Computed values

| Formula | Space group | Theory | Bulk modulus B0 [GPa] |
|---|---|---|---|
| Bi3SiS6 | P-1 | r²SCAN+rVV10 | 35 |